Simulation summary

Within HISS, H_i near the Si₃N₄/GaN interface, both polar faces of GaN (2.5 Å into the amorphous Si3N4 from interface 2, the N face, (000-1), of GaN against Si3N4, bonded to 1 N at charge +1, bonded to 1 Si at charge -1) (remark: one site in one model; one charge is only metastable; the H stays a proton, with its electrons on the stack's own atoms; the same calculation in HSE06 missed its lab check) is found to have a Fermi level position above the GaN VBM where the stable charge state changes between +1 and 0 of 4.47 eV.